When IrCl(CO)<sub>3</sub>(ads) → IrCl(CO)<sub>2</sub>(ads) + CO(ads) on Zn-covered Ir(111), initial Zn coverage 15.5 atoms nm⁻² (1.03 nm² surface supercell) is calculated with rev-vdW-DF2 (remark: this method missed its lab check on clean surfaces' barriers; the barrier may be too high, as the path starts above the reactants' lowest state; the path may rise further; only an estimate, as no saddle converged; further bonds break past the saddle), the energy of the transition state relative to the gas-phase reactant is -0.04 eV. When the reaction CH3CH(CH3)OH* → CH3CH(CH3)O* + H* on Mo(110) precovered with 1.1 PhMe per nm² (1.75 nm² cell) is calculated with optB88-vdW//rev-vdW-DF2 (remark: the same calculation in rev-vdW-DF2 missed its lab check on clean surfaces' barriers; any barrier to entering the layer is left out), the energy of the transition state relative to the gas-phase reactant is -0.71 eV.